Relaxed structures from a DFT study of Mg on Ga's site at the As core of the Frank partial of vacancy type in GaAs (F-43m)

They can include metastable forms and reference structures, such as a clean host or a free molecule. Learned potentials proposed many of the starting structures, and made any amorphous part.

The defect in the dipole's cell (As308Ga307Mg, charge +1), relaxed in r2SCAN:
616
Lattice="21.3215 -21.2769 -1.8854 20.0624 21.2769 1.9412 0 0 16.0337" pbc="T T T"
As 23.967 -11.88 0.044
Ga 26.286 -11.05 0.016
As 26.289 -8.592 0.024
Ga 21.698 -7.757 0.043
Ga 28.535 -7.623 -0.002
As 33.071 -7.467 0.021
Ga 14.814 -7.402 0.049
Ga 7.859 -6.658 0.043
Ga 35.273 -6.261 0.047
As 21.706 -5.311 0.042
As 28.511 -5.216 0.017
As 14.847 -4.972 0.046
Ga 24.007 -4.549 0.032
As 7.895 -4.192 0.034
Ga 30.552 -3.886 0.03
As 35.277 -3.736 0.046
Ga 10.26 -3.648 -0.037
Ga 3.34 -2.975 0.031
As 24.101 -2.115 0.03
Ga 29.54 -1.704 0.035
Ga 26.363 -1.23 0.014
As 3.474 -0.491 0.046
As 37.705 -0.356 0.049
As 19.098 -18.344 0.093
Ga 21.481 -17.581 0.098
As 21.583 -15.119 0.071
Ga 23.941 -14.342 0.056
Ga 16.945 -14.1 0.072
As 16.999 -11.634 0.059
Ga 19.344 -10.949 0.058
Ga 12.431 -10.412 0.074
As 19.376 -8.499 0.051
As 12.446 -7.958 0.083
Ga 17.191 -4.339 0.059
Ga 37.635 -2.851 0.054
As 17.251 -1.919 0.078
Ga 19.566 -1.178 0.063
Ga 12.648 -0.721 0.096
Ga 15.018 2.138 0.215
Mg 10.81 3.404 0.621
As 12.694 1.596 0.924
Ga 9.546 7.367 1.714
As 9.59 9.901 1.793
Ga 29.723 -10.695 1.944
As 7.38 6.094 1.899
As 14.094 7.672 1.926
As 16.312 11.031 1.949
Ga 11.686 11.317 1.898
Ga 27.488 -14.317 2.005
As 27.49 -11.816 2.012
Ga 22.812 -11.046 2.049
As 22.837 -8.588 2.047
As 29.78 -8.215 1.993
Ga 25.147 -7.773 2.03
Ga 31.893 -6.797 2.024
As 25.147 -5.321 2.035
Ga 27.406 -4.392 2.017
As 31.889 -4.285 2.03
As 4.48 -3.862 2.036
Ga 34.052 -2.937 2.042
As 27.721 -1.961 2.024
Ga 23.002 -1.255 2.042
As 34.062 -0.309 2.039
Ga 4.773 0.285 2.034
Ga 31.87 0.989 2.029
As 23.006 1.172 2.041
Ga 25.31 1.949 2.03
As 4.931 2.786 2.033
Ga 7.34 3.509 2.012
As 32.155 3.471 2.021
Ga 34.539 4.029 2.022
As 25.307 4.355 2.024
Ga 27.652 4.922 2.02
Ga 20.841 5.303 2.03
As 34.652 6.515 2.01
As 27.731 7.354 2.005
As 20.86 7.74 2
Ga 30.108 7.857 2.007
Ga 23.174 8.475 2
Ga 16.347 8.591 1.973
As 30.127 10.313 1.998
As 23.191 10.916 1.983
Ga 25.531 11.593 1.989
Ga 18.62 11.867 1.964
As 25.557 14.038 1.978
As 18.635 14.321 1.954
Ga 20.974 15.097 1.965
As 21.033 17.556 1.959
As 22.666 -18.412 2.109
Ga 17.932 -17.488 2.094
As 25.133 -15.158 2.056
As 18.061 -15.008 2.079
Ga 20.423 -14.276 2.075
As 20.477 -11.812 2.063
As 13.548 -11.342 2.067
Ga 15.901 -10.724 2.067
As 15.924 -8.277 2.064
As 8.956 -7.581 2.054
Ga 18.27 -7.629 2.06
Ga 11.306 -6.986 2.059
As 18.297 -5.193 2.062
As 11.317 -4.502 2.06
Ga 20.611 -4.46 2.052
Ga 13.729 -4.162 2.058
Ga 6.864 -3.219 2.05
As 20.696 -2.024 2.053
As 13.719 -1.767 2.057
Ga 16.095 -1.096 2.068
As 7.109 -0.724 2.06
Ga 38.942 0.453 2.053
As 16.288 1.301 2.082
Ga 18.556 2.097 2.061
As 18.549 4.525 2.054
Ga 13.969 5.287 2.212
As 11.573 4.816 2.763
As 12.793 1.481 3.403
As 10.84 6.945 3.718
Ga 12.917 8.304 3.918
As 12.894 10.727 3.923
As 15.147 14.254 3.941
As 17.497 17.597 3.947
Ga 26.286 -11.054 4.023
As 26.288 -8.594 4.029
As 12.45 -7.947 4.041
Ga 28.526 -7.61 3.992
As 33.07 -7.465 4.035
As 28.506 -5.207 4.014
Ga 24.01 -4.551 4.044
Ga 30.551 -3.884 4.026
As 35.276 -3.736 4.046
Ga 3.339 -2.975 4.034
Ga 29.537 -1.704 4.011
Ga 19.573 -1.175 4.048
Ga 26.364 -1.236 4.043
As 3.477 -0.491 4.015
Ga 1.145 0.391 4.003
As 30.531 0.492 4.037
Ga 35.354 0.514 4.035
As 26.396 1.145 4.05
Ga 21.888 2.015 4.045
Ga 15.114 2.118 4.016
As 35.614 3.046 4.031
Ga 3.73 3.643 4.008
As 28.736 4.111 4.044
As 21.926 4.449 4.041
Ga 31.123 4.474 4.038
Ga 24.232 5.188 4.045
As 31.214 6.93 4.016
Ga 33.577 7.476 4.018
As 24.283 7.617 4.004
As 17.451 7.781 3.994
Ga 26.621 8.268 3.988
Ga 19.749 8.587 4.003
As 26.646 10.701 3.987
As 19.752 11.032 3.976
Ga 29.019 11.238 3.999
Ga 15.138 11.781 3.95
Ga 22.079 11.788 3.984
As 22.112 14.242 3.973
Ga 24.463 14.947 3.984
Ga 17.466 15.13 3.955
Ga 19.864 18.395 3.959
As 19.958 20.872 3.952
As 19.101 -18.343 4.103
Ga 21.486 -17.583 4.11
As 21.587 -15.12 4.08
Ga 23.946 -14.344 4.065
Ga 16.944 -14.104 4.082
As 23.968 -11.881 4.051
As 16.999 -11.637 4.076
Ga 19.345 -10.949 4.069
Ga 12.438 -10.401 4.057
As 19.376 -8.498 4.068
Ga 21.7 -7.757 4.055
Ga 14.817 -7.393 4.076
Ga 7.858 -6.659 4.063
Ga 35.272 -6.261 4.053
As 21.707 -5.311 4.059
As 14.847 -4.961 4.08
Ga 17.194 -4.336 4.067
As 7.894 -4.19 4.072
Ga 37.633 -2.851 4.062
As 24.099 -2.117 4.053
As 17.26 -1.916 4.053
Ga 12.695 -0.846 4.083
As 37.703 -0.355 4.054
Ga 8.228 0.076 4.149
As 19.594 1.257 4.081
As 8.566 2.574 4.072
As 15.211 4.505 4.117
Ga 17.472 5.352 4.067
Ga 10.262 -3.672 4.164
Ga 11.059 3.022 4.316
As 10.339 -1.246 4.785
Ga 28.611 1.821 4.801
Ga 9.53 7.359 5.816
As 9.593 9.888 5.823
Ga 29.701 -10.646 5.938
As 7.347 6.14 5.9
As 13.999 7.506 5.948
Ga 11.685 11.319 5.924
Ga 27.487 -14.311 6.046
As 27.487 -11.806 6.026
As 29.769 -8.177 5.99
Ga 25.153 -7.773 6.039
Ga 31.886 -6.77 6.027
As 25.153 -5.322 6.044
Ga 27.413 -4.395 6.027
As 31.883 -4.262 6.035
As 4.463 -3.858 6.044
Ga 34.066 -2.946 6.049
As 27.745 -1.965 6.035
As 34.123 -0.336 6.047
Ga 4.657 0.329 6.034
Ga 31.93 0.868 6.038
Ga 25.22 1.907 6.046
As 4.949 2.813 6.006
As 32.152 3.408 6.029
Ga 7.37 3.593 6.031
Ga 34.524 4.02 6.034
As 25.344 4.335 6.033
Ga 27.674 5.055 6.027
As 34.651 6.508 6.025
As 27.717 7.451 6.012
As 20.873 7.735 6.001
Ga 30.112 7.875 6.015
Ga 16.262 8.514 5.987
Ga 23.184 8.479 6.005
As 30.135 10.328 6.007
As 23.194 10.918 5.99
As 16.283 10.976 5.96
Ga 25.538 11.576 5.997
Ga 18.595 11.84 5.975
As 25.56 14.027 5.991
As 18.623 14.302 5.963
Ga 20.966 15.088 5.973
As 21.031 17.55 5.964
As 22.689 -18.407 6.116
Ga 17.929 -17.488 6.101
As 25.135 -15.151 6.074
As 18.062 -15.009 6.087
Ga 20.423 -14.275 6.082
As 20.479 -11.812 6.072
As 13.539 -11.317 6.077
Ga 22.815 -11.046 6.058
Ga 15.897 -10.721 6.082
As 22.842 -8.588 6.056
As 15.918 -8.272 6.086
As 8.974 -7.585 6.063
Ga 18.264 -7.622 6.074
Ga 11.357 -7.102 6.072
As 18.283 -5.185 6.081
As 11.408 -4.674 6.076
Ga 20.599 -4.459 6.065
Ga 13.749 -4.044 6.076
Ga 6.828 -3.184 6.068
As 20.653 -2.023 6.074
As 13.876 -1.607 6.066
Ga 22.968 -1.262 6.056
Ga 16.22 -1.046 6.071
As 6.915 -0.651 6.093
Ga 38.951 0.453 6.061
As 22.938 1.165 6.062
As 16.128 1.36 6.101
Ga 18.446 2.109 6.067
As 18.538 4.536 6.088
Ga 14.01 5.059 6.146
Ga 20.835 5.295 6.051
As 12.071 3.482 6.519
As 10.373 -1.204 7.309
Ga 28.613 1.826 7.274
As 10.704 6.882 7.849
Ga 12.698 -0.539 7.93
Ga 12.848 8.21 7.944
As 12.878 10.667 7.929
As 15.14 14.245 7.947
Ga 26.285 -11.047 8.038
As 26.291 -8.59 8.042
Ga 28.531 -7.611 8.011
As 33.066 -7.443 8.036
As 28.509 -5.206 8.03
Ga 30.552 -3.881 8.043
Ga 10.273 -3.627 7.977
Ga 3.351 -2.959 8.05
Ga 29.539 -1.701 8.05
Ga 26.365 -1.234 8.033
Ga 8.333 0.187 7.968
Ga 1.155 0.397 8.037
As 30.531 0.496 8.037
As 26.401 1.146 8.035
As 35.613 3.044 8.038
Ga 3.766 3.65 8.011
As 28.737 4.119 8.014
Ga 31.126 4.476 8.018
Ga 24.233 5.186 8.023
As 31.215 6.934 8.018
Ga 33.574 7.493 8.023
As 24.282 7.616 8.013
As 17.471 7.798 7.985
Ga 26.62 8.267 8.033
Ga 19.767 8.595 7.993
As 26.644 10.699 8.012
As 19.759 11.038 7.98
Ga 29.016 11.237 8.011
Ga 15.116 11.762 7.954
Ga 22.085 11.793 7.99
As 22.113 14.245 7.98
Ga 24.462 14.95 7.988
Ga 17.462 15.128 7.962
As 17.499 17.598 7.954
Ga 19.871 18.399 7.967
As 19.983 20.877 7.962
As 19.099 -18.343 8.105
Ga 21.484 -17.58 8.109
As 21.583 -15.118 8.087
Ga 23.939 -14.339 8.077
Ga 16.948 -14.1 8.092
As 23.968 -11.878 8.061
As 17.003 -11.634 8.085
Ga 19.348 -10.947 8.077
Ga 12.434 -10.402 8.093
As 19.379 -8.496 8.075
As 12.446 -7.944 8.105
Ga 21.702 -7.756 8.063
Ga 14.805 -7.358 8.085
Ga 7.868 -6.647 8.06
Ga 35.272 -6.253 8.061
As 21.708 -5.31 8.066
As 14.826 -4.913 8.096
Ga 24.011 -4.551 8.05
Ga 17.179 -4.31 8.085
As 7.911 -4.175 8.05
As 35.275 -3.731 8.061
Ga 37.634 -2.849 8.069
As 24.1 -2.116 8.054
As 17.222 -1.887 8.12
Ga 19.545 -1.166 8.09
As 3.493 -0.473 8.065
As 37.703 -0.354 8.065
Ga 35.355 0.514 8.059
As 19.549 1.266 8.08
Ga 21.855 2.015 8.07
As 8.56 2.825 8.079
As 21.927 4.448 8.055
Ga 17.442 5.378 8.099
Ga 15.035 2.13 8.166
As 15.179 4.531 8.187
Ga 10.623 4.414 8.273
As 12.628 1.867 8.375
Ga 9.462 7.609 9.79
As 14.116 7.658 9.938
As 9.522 10.058 9.871
Ga 11.682 11.352 9.915
Ga 29.673 -10.605 10.012
As 29.757 -8.149 10.034
Ga 31.89 -6.774 10.045
Ga 27.409 -4.393 10.038
As 31.885 -4.268 10.049
As 4.506 -3.836 10.05
As 27.727 -1.962 10.044
Ga 4.811 0.315 10.043
Ga 31.872 0.99 10.045
Ga 25.299 1.947 10.049
As 4.96 2.818 10.04
As 32.156 3.472 10.038
Ga 34.54 4.03 10.04
As 25.306 4.354 10.045
Ga 27.651 4.923 10.039
As 7.364 6.197 9.957
As 34.654 6.516 10.028
As 27.732 7.356 10.023
As 20.867 7.743 10.007
Ga 30.11 7.859 10.024
Ga 23.18 8.479 10.012
Ga 16.361 8.597 9.983
As 30.131 10.316 10.015
As 23.198 10.922 9.998
As 16.316 11.035 9.963
Ga 25.537 11.6 10.005
Ga 18.624 11.872 9.98
As 25.566 14.048 9.994
As 18.64 14.326 9.97
Ga 20.981 15.105 9.982
As 21.042 17.564 9.976
As 22.663 -18.41 10.118
Ga 17.934 -17.491 10.11
As 25.12 -15.152 10.085
As 18.063 -15.012 10.096
Ga 20.423 -14.278 10.093
Ga 27.464 -14.298 10.064
As 20.479 -11.815 10.08
As 27.474 -11.794 10.052
As 13.55 -11.336 10.084
Ga 22.814 -11.048 10.069
Ga 15.899 -10.71 10.086
As 22.841 -8.59 10.065
As 15.92 -8.255 10.085
Ga 25.151 -7.773 10.05
As 8.967 -7.568 10.069
Ga 18.267 -7.614 10.078
Ga 11.315 -6.951 10.077
As 25.151 -5.322 10.053
As 18.287 -5.175 10.084
As 11.318 -4.46 10.083
Ga 20.604 -4.453 10.071
Ga 13.699 -3.966 10.072
Ga 6.894 -3.169 10.055
Ga 34.052 -2.931 10.059
As 20.678 -2.015 10.078
As 13.612 -1.527 10.079
Ga 22.99 -1.253 10.062
Ga 16.03 -1.034 10.102
As 7.179 -0.648 10.054
As 34.063 -0.306 10.055
Ga 38.943 0.455 10.066
As 22.99 1.175 10.065
Ga 18.46 2.104 10.096
Ga 7.357 3.624 10.072
As 18.538 4.534 10.094
Ga 20.834 5.304 10.06
As 16.164 1.36 10.161
Ga 13.988 5.27 10.186
As 11.559 4.776 10.625
As 10.866 6.956 11.648
As 12.598 1.698 11.762
Ga 12.934 8.325 11.91
As 12.898 10.746 11.925
Ga 28.515 -7.59 12.039
As 33.07 -7.454 12.048
As 28.5 -5.192 12.05
Ga 3.348 -2.965 12.044
Ga 29.541 -1.701 12.034
As 3.485 -0.481 12.012
Ga 1.149 0.394 12.01
As 35.615 3.046 12.048
Ga 3.725 3.648 12.017
As 31.216 6.933 12.034
Ga 33.579 7.48 12.034
As 24.282 7.62 12.02
As 17.479 7.799 11.999
Ga 26.622 8.273 12.005
Ga 19.772 8.596 12.009
As 26.651 10.707 12.003
As 19.765 11.043 11.99
Ga 29.025 11.248 12.015
Ga 15.143 11.795 11.961
Ga 22.091 11.8 11.998
As 15.15 14.265 11.953
As 22.127 14.256 11.988
Ga 24.48 14.966 11.999
Ga 17.471 15.138 11.969
As 17.499 17.604 11.962
Ga 19.868 18.4 11.972
As 19.96 20.876 11.963
As 19.101 -18.345 12.119
Ga 21.485 -17.585 12.126
As 21.581 -15.122 12.101
Ga 23.936 -14.347 12.092
Ga 16.944 -14.106 12.096
As 23.961 -11.882 12.076
As 17.001 -11.639 12.085
Ga 26.274 -11.047 12.057
Ga 19.346 -10.949 12.083
Ga 12.44 -10.391 12.072
As 26.283 -8.588 12.057
As 19.378 -8.498 12.078
As 12.447 -7.934 12.055
Ga 21.701 -7.757 12.07
Ga 14.802 -7.338 12.078
Ga 7.858 -6.655 12.072
Ga 35.274 -6.254 12.067
As 21.709 -5.312 12.071
As 14.816 -4.887 12.073
Ga 24.011 -4.551 12.059
Ga 17.174 -4.308 12.085
As 7.892 -4.186 12.076
Ga 30.552 -3.882 12.053
As 35.277 -3.731 12.061
Ga 37.635 -2.848 12.077
As 24.102 -2.117 12.065
As 17.215 -1.886 12.075
Ga 19.539 -1.161 12.068
Ga 26.367 -1.235 12.058
As 37.705 -0.353 12.069
As 30.534 0.494 12.054
Ga 35.356 0.515 12.052
As 26.401 1.145 12.061
As 19.547 1.27 12.103
Ga 21.853 2.018 12.063
Ga 14.941 2.152 12.137
As 8.53 2.635 12.113
As 28.74 4.114 12.061
As 21.92 4.451 12.066
Ga 31.127 4.476 12.055
Ga 24.229 5.19 12.064
Ga 17.425 5.369 12.092
Ga 10.253 -3.651 12.193
Ga 12.638 -0.636 12.237
Ga 8.254 0.11 12.189
As 15.147 4.538 12.167
Ga 10.935 3.321 12.514
Ga 28.615 1.824 12.815
As 10.32 -1.243 12.86
Ga 9.555 7.371 13.747
As 9.586 9.907 13.829
As 7.369 6.123 13.925
As 14.118 7.669 13.933
Ga 11.68 11.333 13.923
As 27.491 -11.817 14.046
Ga 29.714 -10.673 13.963
As 29.774 -8.198 14.018
Ga 31.889 -6.783 14.05
Ga 4.633 0.317 14.049
As 4.905 2.804 14.022
As 32.154 3.408 14.046
As 25.348 4.338 14.048
Ga 27.678 5.058 14.043
As 34.651 6.508 14.041
As 27.718 7.454 14.029
As 20.869 7.737 14.02
Ga 30.113 7.88 14.031
Ga 23.181 8.478 14.023
Ga 16.36 8.599 13.996
As 30.137 10.334 14.023
As 23.194 10.919 14.006
As 16.321 11.038 13.972
Ga 25.538 11.577 14.013
Ga 18.627 11.874 13.989
As 25.561 14.029 14.006
As 18.64 14.327 13.977
Ga 20.98 15.104 13.987
As 21.04 17.562 13.978
As 22.676 -18.412 14.138
Ga 17.93 -17.49 14.119
As 25.14 -15.159 14.092
As 18.059 -15.011 14.104
Ga 20.419 -14.278 14.101
Ga 27.499 -14.325 14.052
As 20.476 -11.814 14.089
As 13.538 -11.317 14.089
Ga 22.809 -11.046 14.078
Ga 15.895 -10.721 14.084
As 22.838 -8.588 14.074
As 15.916 -8.271 14.071
Ga 25.147 -7.768 14.061
As 8.97 -7.585 14.077
Ga 18.263 -7.625 14.081
Ga 11.354 -7.102 14.09
As 25.151 -5.318 14.064
As 18.283 -5.188 14.079
As 11.403 -4.676 14.094
Ga 20.598 -4.46 14.073
Ga 27.409 -4.387 14.057
As 31.887 -4.271 14.059
Ga 13.738 -4.022 14.106
As 4.446 -3.874 14.058
Ga 6.809 -3.215 14.069
Ga 34.067 -2.95 14.068
As 20.653 -2.025 14.073
As 27.745 -1.959 14.057
Ga 22.968 -1.263 14.064
Ga 16.184 -1.034 14.114
As 6.868 -0.701 14.063
As 34.124 -0.339 14.064
Ga 38.952 0.451 14.076
Ga 31.932 0.868 14.055
As 22.943 1.164 14.061
Ga 25.224 1.909 14.052
Ga 18.408 2.114 14.107
Ga 7.312 3.555 14.058
Ga 34.526 4.019 14.05
As 18.506 4.541 14.106
Ga 20.812 5.297 14.069
As 13.835 -1.581 14.151
As 16.078 1.373 14.163
Ga 13.989 5.275 14.16
As 11.663 4.609 14.58
Ga 28.615 1.825 15.287
As 10.311 -1.216 15.382
As 10.9 6.822 15.671
Ga 12.922 8.288 15.912
As 12.895 10.72 15.932
Ga 8.17 0.092 15.993
As 26.402 1.15 16.045
Ga 3.749 3.64 16.035
As 28.739 4.118 16.03
Ga 31.127 4.476 16.034
Ga 24.235 5.188 16.034
As 31.215 6.935 16.034
Ga 33.574 7.493 16.038
As 24.278 7.617 16.032
As 17.465 7.785 16.014
Ga 19.761 8.583 16.019
As 26.642 10.699 16.029
As 19.755 11.03 15.999
Ga 29.014 11.238 16.026
Ga 15.138 11.788 15.969
Ga 22.08 11.785 16.008
As 22.106 14.237 15.997
As 15.149 14.263 15.963
Ga 24.453 14.938 16.004
Ga 17.471 15.138 15.978
As 17.502 17.605 15.971
Ga 19.874 18.402 15.981
As 19.986 20.879 15.973
Ga 1.145 0.391 16.055
As 30.532 0.493 16.053
Ga 35.355 0.511 16.077
As 19.586 1.254 16.071
Ga 21.882 2.014 16.073
As 8.418 2.576 16.054
As 35.614 3.042 16.055
As 21.93 4.447 16.061
Ga 17.385 5.352 16.116
Ga 26.618 8.267 16.051
As 15.085 4.541 16.197
